Calculated properties

According to the study of a defect in DD-RSH-CAM (with r²SCAN's lattice and size correction), interstitial mercury in Mg₂ZnSeS₂ [#36] has a donor level below the CBM (DD-RSH-CAM) of 2.22 eV and a DD-RSH-CAM energy separation between the deepest defect level and the nearer of the VBM and CBM of 2.22 eV.
According to the study of a defect in DD-RSH-CAM (with r²SCAN+rVV10's lattice and size correction), interstitial fluorine in MgHg₃S₄ [#215] has a donor level below the CBM (DD-RSH-CAM) of 0.98 eV, a defect acceptor level above the VBM (DD-RSH-CAM) of 0.72 eV and a DD-RSH-CAM energy separation between the deepest defect level and the nearer of the VBM and CBM of 0.72 eV.
At the the study of a defect in DD-RSH-CAM (with r²SCAN+rVV10's lattice and size correction) level, interstitial selenium in Mg₃ZnSe₄ [#215] shows a donor level below the CBM (DD-RSH-CAM) of 3.16 eV, a defect acceptor level above the VBM (DD-RSH-CAM) of 3.26 eV and a DD-RSH-CAM energy separation between the deepest defect level and the nearer of the VBM and CBM of 0.94 eV.
At the the study of a defect in DD-RSH-CAM (with r²SCAN's lattice and size correction) level, a vanadium dopant on an yttrium site in tetragonal yttrium oxyfluoride [#129] shows a donor level below the CBM (DD-RSH-CAM) of 5.94 eV, a defect acceptor level above the VBM (DD-RSH-CAM) of 5.43 eV and a DD-RSH-CAM energy separation between the deepest defect level and the nearer of the VBM and CBM of 3.09 eV.
At the the study of a defect in DD-RSH-CAM (with r²SCAN+rVV10's lattice and size correction) level, Na on Se's site in β-InSe [P63/mmc] shows a donor level below the CBM (DD-RSH-CAM) of 0.40 eV, a defect acceptor level above the VBM (DD-RSH-CAM) of 1.50 eV and a DD-RSH-CAM energy separation between the deepest defect level and the nearer of the VBM and CBM of 0.40 eV.
At the the study of a defect in DD-RSH-CAM (with r²SCAN+rVV10's lattice and size correction) level, a bismuth-on-barium antisite in Ba₂CaBi₂ [#36] shows a donor level below the CBM (DD-RSH-CAM) of 0.66 eV, a defect acceptor level above the VBM (DD-RSH-CAM) of 0.81 eV and a DD-RSH-CAM energy separation between the deepest defect level and the nearer of the VBM and CBM of 0.66 eV.
At the the study of a defect in DD-RSH-CAM (with r²SCAN's lattice and size correction) level, Mg on Sc's site in Y3ScO6 [Ia-3] shows a donor level below the CBM (DD-RSH-CAM) of 4.86 eV, a defect acceptor level above the VBM (DD-RSH-CAM) of 1.90 eV and a DD-RSH-CAM energy separation between the deepest defect level and the nearer of the VBM and CBM of 1.90 eV.
At the the study of a defect in DD-RSH-CAM (with r²SCAN's lattice and size correction) level, interstitial As in Ag2In2SiS6 [Cc] shows a donor level below the CBM (DD-RSH-CAM) of 1.32 eV, a defect acceptor level above the VBM (DD-RSH-CAM) of 2.11 eV and a DD-RSH-CAM energy separation between the deepest defect level and the nearer of the VBM and CBM of 1.32 eV.
At the a hydrogen-like model (on r²SCAN+rVV10's band mass) level, interstitial lithium in In₄As₃P [#25] (remark: a hydrogen-like estimate) shows a donor level below the CBM (DD-RSH-CAM) of 0.00 eV and a DD-RSH-CAM energy separation between the deepest defect level and the nearer of the VBM and CBM of 0.00 eV.
At the the study of a defect in DD-RSH-CAM (in r²SCAN+rVV10's lattice) level, Na on Zn's site in Mg4ZnSe5 [R3m] shows a donor level below the CBM (DD-RSH-CAM) of 2.93 eV, a defect acceptor level above the VBM (DD-RSH-CAM) of 1.16 eV and a DD-RSH-CAM energy separation between the deepest defect level and the nearer of the VBM and CBM of 1.16 eV.
At the the study of a defect in DD-RSH-CAM (with r²SCAN's lattice and size correction) level, Sn on Ge's site in SnGe2O6 [C2/c] shows a donor level below the CBM (DD-RSH-CAM) of 4.81 eV and a DD-RSH-CAM energy separation between the deepest defect level and the nearer of the VBM and CBM of 1.84 eV.
According to the study of a defect in DD-RSH-CAM (with r²SCAN's lattice and size correction), interstitial zinc in 4H-silicon carbide [#186] has a donor level below the CBM (DD-RSH-CAM) of 0.26 eV and a DD-RSH-CAM energy separation between the deepest defect level and the nearer of the VBM and CBM of 0.62 eV.